[GGA-PBEsol] tetragonal GaZrRh₂ in No. 139: ω_log = 13.4 meV, product λ⟨ω²⟩ of EPC constant and mean square phonon frequency = 67 meV²
[r²SCAN] orthorhombic zirconium digermanide in No. 63: ω_log = 19.5 meV, r2SCAN product λ⟨ω²⟩ of EPC constant and mean square phonon frequency = 141 meV²
[GGA-PBEsol] SrAlSi in P63/mmc: ω_log = 14.7 meV, clean-limit London penetration depth = 61 nm, superconducting coherence length in the clean limit = 194 nm, Fermi-surface variation of the superconducting energy gap Δ = 63 %, product λ⟨ω²⟩ of EPC constant and mean square phonon frequency = 209 meV²
[GGA-PBEsol] SrGeH in Cmcm: ω_log = 12.7 meV, clean-limit London penetration depth = 65 nm, superconducting coherence length in the clean limit = 703 nm, product λ⟨ω²⟩ of EPC constant and mean square phonon frequency = 352 meV²
[GGA-PBEsol] Ba2CuSi in P63/mmc: ω_log = 9.5 meV, clean-limit London penetration depth = 97 nm, superconducting coherence length in the clean limit = 192 nm, Fermi-surface variation of the superconducting energy gap Δ = 124 %, product λ⟨ω²⟩ of EPC constant and mean square phonon frequency = 151 meV²
[GGA-PBEsol] tetragonal Mg₃Li₂As₃ in No. 119: ω_log = 6.7 meV, clean-limit London penetration depth = 99 nm, superconducting coherence length in the clean limit = 434 nm, product λ⟨ω²⟩ of EPC constant and mean square phonon frequency = 166 meV²
[GGA-PBEsol] cubic thallium monoselenide in No. 225: ω_log = 6.9 meV, clean-limit London penetration depth = 44 nm, superconducting coherence length in the clean limit = 90 nm, Fermi-surface variation of the superconducting energy gap Δ = 44 %, product λ⟨ω²⟩ of EPC constant and mean square phonon frequency = 94 meV²
[GGA-PBEsol] rhombohedral Bi₂Au₃Ag in No. 166: ω_log = 5.6 meV, clean-limit London penetration depth = 54 nm, superconducting coherence length in the clean limit = 1707 nm, product λ⟨ω²⟩ of EPC constant and mean square phonon frequency = 23 meV²
[GGA-PBEsol] tetragonal Al₂ReMoGe₂ in No. 99: ω_log = 20.3 meV, product λ⟨ω²⟩ of EPC constant and mean square phonon frequency = 125 meV²
[GGA-PBEsol] cubic SnAgLiNa in No. 216: ω_log = 12.1 meV, product λ⟨ω²⟩ of EPC constant and mean square phonon frequency = 113 meV²
[GGA-PBEsol] orthorhombic AuLa in No. 63: ω_log = 7.6 meV, product λ⟨ω²⟩ of EPC constant and mean square phonon frequency = 32 meV²
[GGA-PBEsol] tetragonal Ca₂Na in No. 139: ω_log = 10.7 meV, product λ⟨ω²⟩ of EPC constant and mean square phonon frequency = 18 meV²